LDA run on N₂S₆V (R3, rhombohedral) (remark: doubtful: this method may have relaxed the cell to another structure than the given one; without LO-TO splitting) finished: top zone-centre optical mode = 754 cm^-1
PBEsol run on Lu₃MgO (Pm3̄m, cubic), (111)-plane biaxial strain: +1% (remark: without LO-TO splitting) finished: top zone-centre optical mode = 365 cm^-1
PBEsol run on rhombohedral Ca₃O₅Si, -3.6% biaxial strain in (101̄0), no Poisson relaxation (remark: without LO-TO splitting) finished: top zone-centre optical mode = 1008 cm^-1
MACE-MPA-0 (machine-learned potential) run on FePt (P4/mmm, tetragonal), in the unit cell of TaPt (remark: without LO-TO splitting) finished: top zone-centre optical mode = 102 cm^-1
rev-vdW-DF2 run on HgLi₂Se₄Si (I4̄2m, tetragonal) (remark: without LO-TO splitting) finished: top zone-centre optical mode = 416 cm^-1
LDA run on Bi₂Ca (P2₁/m, monoclinic), in the unit cell of CaSb₂ (remark: without LO-TO splitting) finished: top zone-centre optical mode = 210 cm^-1
r2SCAN run on As₃Cs₄Mg₂PPb₂ (Fmm2, orthorhombic), in the unit cell of Cs₄Mg₂Cd₂As₃P (remark: without LO-TO splitting) finished: top zone-centre optical mode = 239 cm^-1
PBEsol run on Ba₂BiNbO₆ (C2/m, monoclinic) (remark: without LO-TO splitting) finished: top zone-centre optical mode = 739 cm^-1